Simulation summary

Formula & Symmetry & Case & experiment & Theory & Remark & Result \\
\hline
tetragonal BeZnS2 & P-4m2 & -3.6% uniaxial strain along [100], other dimensions held & - & GGA-PBEsol & - & hole eff. mass (directional harmonic avg.) 0.433 m_0; strain energy per atom 11.53 meV per atom; axial stress under uniaxial loading (tensile positive) -6.123 GPa \\
rock-salt BaS & Fm-3m & +1.5% biaxial strain in the (111) plane, other dimensions held & - & revPBE & - & hole eff. mass (directional harmonic avg.) 0.619 m_0; strain energy per atom 4.117 meV per atom; average of the two in-plane principal stresses (tension taken as positive) 1.245 GPa \\
zinc-blende GaP & F-43m & - & hole mass 0.6 m_e (weighted average) & GLLB-SC & - & hole eff. mass (directional harmonic avg.) 0.240 m_0 \\
KO3Br & R3m & +1.2% biaxial strain in the (0001) plane & - & GLLB-SC & - & hole eff. mass (directional harmonic avg.) 1.417 m_0 \\
CdTe & - & +1.2% biaxial strain in the (001) plane & unstrained CdTe (zincblende, F-43m): hole mass 0.66 m_e & r²SCAN & - & hole eff. mass (directional harmonic avg.) 0.203 m_0; strain energy per atom 1.214 meV per atom; average of the two in-plane principal stresses (tension taken as positive) 0.469 GPa \\
cubic Li2CuSb & F-43m & -2% uniaxial strain along [111] & - & GGA-PBEsol & - & hole eff. mass (directional harmonic avg.) 0.152 m_0; strain energy per atom 3.093 meV per atom; axial stress under uniaxial loading (tensile positive) -3.109 GPa \\
cristobalite-type BAsO4 & - & at 5 GPa & - & DFT-LDA & doubtful & hole eff. mass (directional harmonic avg.) 2.833 m_0 \\
YGaN2 & P3m1 & - & - & DFT-LDA & doubtful & hole eff. mass (directional harmonic avg.) 6.706 m_0 \\
KNaTe & P4/nmm & - & - & GGA-PBEsol & doubtful & hole eff. mass (directional harmonic avg.) 0.669 m_0 \\
BN & F-43m & -1% biaxial strain in the (111) plane & - & RPBE & - & hole eff. mass (directional harmonic avg.) 0.537 m_0 \\
InAl2P2As & I-4m2 & - & - & DFT-LDA & - & hole eff. mass (directional harmonic avg.) 0.247 m_0; VRH shear modulus G 40.73 GPa; Young's modulus (Voigt–Reuss–Hill average) 104.2 GPa; elastic tensor component C11 142.1 GPa; elastic tensor component C12 34.40 GPa \\
cubic BAs & F-43m & -1.2% biaxial strain in the (111) plane & - & r²SCAN & - & hole eff. mass (directional harmonic avg.) 0.221 m_0; strain energy per atom 4.940 meV per atom; average of the two in-plane principal stresses (tension taken as positive) -4.836 GPa \\
c-BP & - & +2.4% uniaxial strain along [001] & unstrained BP (F-43m): shear modulus 136 GPa, Young's modulus 324 GPa & GGA-PBEsol & - & hole eff. mass (directional harmonic avg.) 0.273 m_0; VRH shear modulus G 159.4 GPa; Young's modulus (Voigt–Reuss–Hill average) 358.9 GPa; strain energy per atom 6.492 meV per atom; axial stress under uniaxial loading (tensile positive) 7.598 GPa \\
B3 AlP & - & - & - & DFT-LDA & - & hole eff. mass (directional harmonic avg.) 0.335 m_0 \\
trigonal TiSiC2 & P3m1 & - & - & GGA-PBEsol & - & hole eff. mass (directional harmonic avg.) 0.326 m_0; VRH shear modulus G 78.06 GPa; Young's modulus (Voigt–Reuss–Hill average) 204.6 GPa; elastic tensor component C11 347.5 GPa; elastic tensor component C12 131.5 GPa \\
2H-AgInO2 & - & - & - & GGA-PBEsol & doubtful: the gap is so narrow that the bands may be inverted & hole eff. mass (directional harmonic avg.) 1.171 m_0 \\
rhombohedral LiYS2 & R-3m & on the lattice of LiYSe2 & - & GGA-PBEsol & - & hole eff. mass (directional harmonic avg.) 0.899 m_0 \\
antifluorite Li2Se & - & - & - & LDA+SOC & - & hole eff. mass (directional harmonic avg.) 0.536 m_0 \\
2H-SnS2 & - & -1.5% biaxial strain in the (0001) plane, other dimensions held & - & PBE+D3 & - & hole eff. mass (directional harmonic avg.) 0.581 m_0; strain energy per atom 5.289 meV per atom; average of the two in-plane principal stresses (tension taken as positive) -2.489 GPa \\
B2NP & I-42d & +1% biaxial strain in the (110) plane & - & GLLB-SC & - & hole eff. mass (directional harmonic avg.) 0.839 m_0 \\
antifluorite Na2Se & - & - & - & PW91 & - & hole eff. mass (directional harmonic avg.) 0.738 m_0 \\
Zn2STe & P3m1 & at 1 GPa & - & DFT-LDA & - & hole eff. mass (directional harmonic avg.) 0.254 m_0 \\
cubic Na5Li3Te4 & P-43m & - & - & r²SCAN & - & hole eff. mass (directional harmonic avg.) 0.668 m_0 \\
GaBP2 & P3m1 & +2.4% biaxial strain in the (0001) plane & - & DFT-LDA & - & hole eff. mass (directional harmonic avg.) 0.314 m_0; strain energy per atom 13.69 meV per atom; average of the two in-plane principal stresses (tension taken as positive) 5.735 GPa \\
hexagonal La2O2S & P-3m1 & +1.5% biaxial strain in the (0001) plane & - & r²SCAN & - & hole eff. mass (directional harmonic avg.) 1.795 m_0; strain energy per atom 4.676 meV per atom; average of the two in-plane principal stresses (tension taken as positive) 2.579 GPa \\
ZnO & - & +1.2% biaxial strain in the (0001) plane & unstrained ZnO (P63mc): hole mass 0.59 m_e (overall value) & GGA-PBEsol & - & hole eff. mass (directional harmonic avg.) 0.387 m_0; strain energy per atom 2.161 meV per atom; average of the two in-plane principal stresses (tension taken as positive) 2.572 GPa \\
trigonal Zr2As2S & P-3m1 & - & - & WC & - & hole eff. mass (directional harmonic avg.) 0.259 m_0 \\
cubic Li8SeO3 & Pm-3m & - & - & GGA-PBEsol & doubtful & hole eff. mass (directional harmonic avg.) 0.914 m_0 \\
Ca3Ga3Sn2GeH3 & R3 & - & - & GGA-PBEsol & - & hole eff. mass (directional harmonic avg.) 0.087 m_0; VRH shear modulus G 35.89 GPa; Young's modulus (Voigt–Reuss–Hill average) 86.86 GPa; largest normal-mode wavenumber at the simulation cell's Brillouin-zone center 1238 cm-1; ΔH_mix relative to CaGaGeH (P3m1) and CaGaSnH (P3m1) 4.931 meV per atom; Poisson's ratio (Voigt–Reuss–Hill average) 0.210 \\
NaMgAs & P4/nmm & -2% biaxial strain in the (001) plane & - & DFT-LDA & - & hole eff. mass (directional harmonic avg.) 0.488 m_0; strain energy per atom 4.667 meV per atom; average of the two in-plane principal stresses (tension taken as positive) -1.749 GPa \\
tetragonal Al2PSb & P-4m2 & - & - & GGA-PBEsol & - & hole eff. mass (directional harmonic avg.) 0.234 m_0; VRH shear modulus G 35.65 GPa; Young's modulus (Voigt–Reuss–Hill average) 90.91 GPa; elastic tensor component C11 123.1 GPa; elastic tensor component C12 28.86 GPa \\
rhombohedral MgZnSe2 & R3m & - & - & optB88-vdW & - & hole eff. mass (directional harmonic avg.) 0.298 m_0 \\